## Cr2MoN4V in P-6m2, No. 187
r²SCAN+rVV10 results
density of states within about 0.4 eV of the Fermi level: 0.473 states/eV per atom

## In2LaSn in P4/mmm, No. 123, silicon on the indium site, 1 in 16
PBEsol results
density of states within about 0.4 eV of the Fermi level: 0.512 states/eV per atom

## Ag3Au in Pnma, No. 62, gallium on the gold site, 1 in 8
r2SCAN results
density of states within about 0.4 eV of the Fermi level: 0.259 states/eV per atom

## Mg2Sc4Si3Sn in Amm2, No. 38
PBEsol results
density of states within about 0.4 eV of the Fermi level: 0.421 states/eV per atom
energy of mixing from MgSc2Sn2 and MgSc2Si2 in the P4/mbm structure: 21.19 meV/atom

## AgCu6Ir in P4/mmm, No. 123, neutral missing copper atom (next to 2 Ag, 8 Cu and 2 Ir), 32-atom cell
r²SCAN+SOC results
density of states within about 0.4 eV of the Fermi level: 0.571 states/eV per atom

## Ba4IrSr5 in I4/mmm, No. 139, neutral native iridium interstitial, 30-atom cell
EV93 results
density of states within about 0.4 eV of the Fermi level: 1.095 states/eV per atom

## BiO2Y2 in I4/mmm, No. 139, cadmium on the yttrium site, 25% Cd
LDA results
density of states within about 0.4 eV of the Fermi level: 0.237 states/eV per atom

## AgAsLiMnTe4 in I-4, No. 82
AM05 results
density of states within about 0.4 eV of the Fermi level: 0.294 states/eV per atom
spin polarisation near the Fermi level: 47.64 %
largest spin moment on one atom: 4.050 μB

## Si2C in I-4m2, Ga substituting for Si (next to 4 C), 1 in 20
r2SCAN results
density of states within about 0.4 eV of the Fermi level: 0.137 states/eV per atom

## Ba3Ca in Fm-3m, neutral Ba vacancy (next to 4 Ba and 4 Ca), 32-atom cell
HSE06 results
density of states within about 0.4 eV of the Fermi level: 1.306 states/eV per atom

## AlB2-type manganese diboride
r2SCAN results
density of states within about 0.4 eV of the Fermi level: 0.146 states/eV per atom
largest spin moment on one atom: 3.001 μB
experimental value: ordered moment = 2.6 μB (for Mn, 77 K)

## MgV2O4 in R3m, neutral Mg vacancy (6-fold site), 28-atom cell
HSE06 results
density of states within about 0.4 eV of the Fermi level: 0.083 states/eV per atom
spin polarisation near the Fermi level: 100 %
net spin moment of the cell: 14 μB
largest spin moment on one atom: 1.626 μB

## Ca2FeN2 in C2/m, No. 12, sulfur on the nitrogen site (next to 2 Fe), 1 in 12
MS0 results
remark: not the ground state; doubtful: the cells may be in different spin or electronic states, so their differences needn't come from the stated change
density of states within about 0.4 eV of the Fermi level: 0.143 states/eV per atom
spin polarisation near the Fermi level: 18.54 %
net spin moment of the cell: 16.93 μB
largest spin moment on one atom: 2.460 μB

## InNiO3 in Pnma, No. 62
LDA results
density of states within about 0.4 eV of the Fermi level: 0.411 states/eV per atom
largest spin moment on one atom: 0.000 μB

## Au3Ni2Ti3 in P-62m, No. 189
TASK results
remark: doubtful: the average over energy may be far from the value at the Fermi level itself, and can even change the other way
density of states within about 0.4 eV of the Fermi level: 0.708 states/eV per atom

## AsCuPd5 in P4/mmm, No. 123, germanium on the arsenic site, 1 in 4
PBEsol results
density of states within about 0.4 eV of the Fermi level: 0.668 states/eV per atom

## Al4CuNi2Pt in Pmmm, No. 47, iron on the nickel site (site 2 of 2), 1 in 8
GAM results
density of states within about 0.4 eV of the Fermi level: 0.359 states/eV per atom
spin polarisation near the Fermi level: -5.84 %
net spin moment of the cell: 1.83 μB
largest spin moment on one atom: 1.880 μB

## Al3Cu in P-3m1, No. 164
r²SCAN+rVV10 results
density of states within about 0.4 eV of the Fermi level: 0.334 states/eV per atom

## Hf5N5Sc in P-1, No. 2, arsenic on the nitrogen site (site 1 of 3), 1 in 15
r²SCAN+SOC results
density of states within about 0.4 eV of the Fermi level: 0.308 states/eV per atom

## AgAl2Ti in P4/mmm, No. 123, neutral titanium-on-silver antisite defect, 32-atom cell
rVV10 results
density of states within about 0.4 eV of the Fermi level: 0.618 states/eV per atom

## hexagonal Pd2Ge in P-62m
MS-PBEl results
density of states within about 0.4 eV of the Fermi level: 0.234 states/eV per atom

## Ca2Ir4Si3Zn in P-4m2, No. 115, arsenic on the silicon site (4-fold site), 1 in 9
r2SCAN results
density of states within about 0.4 eV of the Fermi level: 0.343 states/eV per atom

## In2SbSe in P4/mmm
r2SCAN results
density of states within about 0.4 eV of the Fermi level: 0.302 states/eV per atom

## CaAl4 in I4/mmm
r²SCAN+SOC results
density of states within about 0.4 eV of the Fermi level: 0.302 states/eV per atom

## Ca3La5Se8 in R-3m, No. 166
PBEsol results
density of states within about 0.4 eV of the Fermi level: 0.451 states/eV per atom

## CuS4Sn2 in I41/amd, No. 141
r2SCAN results
density of states within about 0.4 eV of the Fermi level: 0.366 states/eV per atom

## Co8Al7W in Fd-3m, far pair
PBEsol results
density of states within about 0.4 eV of the Fermi level: 0.571 states/eV per atom
spin polarisation near the Fermi level: 28.10 %
net spin moment of the cell: 5.804 μB
largest spin moment on one atom: 0.479 μB
interaction energy of the pair (negative for attraction): -0.104 eV

## IrNiScTi in F-43m, No. 216, neutral titanium-on-iridium antisite defect, 32-atom cell
r2SCAN results
density of states within about 0.4 eV of the Fermi level: 0.787 states/eV per atom
spin polarisation near the Fermi level: 4.35 %
net spin moment of the cell: 6.325 μB
largest spin moment on one atom: 1.548 μB

## AgAlLaY in P4mm, No. 99, lead on the aluminum site, 1 in 8
LDA results
density of states within about 0.4 eV of the Fermi level: 0.730 states/eV per atom

## A15 SnV3, molybdenum on the vanadium site, 1 in 24
vdW-DF-cx results
density of states within about 0.4 eV of the Fermi level: 1.320 states/eV per atom

## Hf2MnRh in P4/mmm, No. 123, chromium on the manganese site, 1 in 8
PBEsol results
density of states within about 0.4 eV of the Fermi level: 0.571 states/eV per atom
spin polarisation near the Fermi level: -3.65 %
net spin moment of the cell: 0.305 μB
largest spin moment on one atom: 0.229 μB

## Ge2La5Sn in Fmmm, No. 69, neutral missing germanium atom, 32-atom cell
HSE06 results
density of states within about 0.4 eV of the Fermi level: 0.952 states/eV per atom